Computed values

Within PBE+D3(BJ), Sc2Sb2S3Te3 (Cm, no. 8) is found to have a mean spacing of the layers of 9.672 Å.
Within r²SCAN+D3(BJ), MoReS4 (Cc, no. 9) is found to have a mean spacing of the layers of 6.106 Å.
BiTaSe4 (Cm, no. 8) was studied in PBE+D3(BJ), where its mean spacing of the layers equals 6.112 Å.
ZrSnS4 (P2/m, no. 10) was studied in PBE+D3(BJ), where its mean spacing of the layers equals 5.702 Å.
PbGeO2 (Pc, no. 7) was studied in rev-vdW-DF2, where its mean spacing of the layers equals 5.520 Å.
Within PBE+D3(BJ), In4Se3S (Cm) is found to have a mean spacing of the layers of 8.250 Å.
Within PBE+D3(BJ), SnBeS2 (Cm, no. 8) is found to have a mean spacing of the layers of 4.252 Å.
Within PBE+D3(BJ), In2Sb2S3Te3 (Cm, no. 8) is found to have a mean spacing of the layers of 9.461 Å.